Task: estimate the r²SCAN+rVV10//rev-vdW-DF2 result for CHCCHCHCCH adsorbed on Mo(111) (remark: the same calculation in rev-vdW-DF2 missed its lab check on binding energies).
Answer: ΔG_ads (harmonic approximation, 200 °C, 10 Pa) -6.37 eV, ΔG_ads (harmonic approximation, 300 °C, 10 Pa) -6.04 eV and ΔG_ads (harmonic approximation, 400 °C, 10 Pa) -5.70 eV